Simulation summary

Formula	Space group	Case	Method	Remark	E_surf [J/m²]
KNaCdSnS4	I-4	(100) face, 17.4 Å thick	PBEsol+D3	doubtful: it includes the strain energy of another functional's geometry	0.46